Simulation summary

At the BEEF-vdW level, Rb2MoWBr12 (R-3m) (remark: doubtful: the cells may be in different spin or electronic states, so their differences needn't come from the stated change) shows an energy of mixing from RbWBr6 and RbMoBr6 in the R-3m structure of -14.75 meV/atom.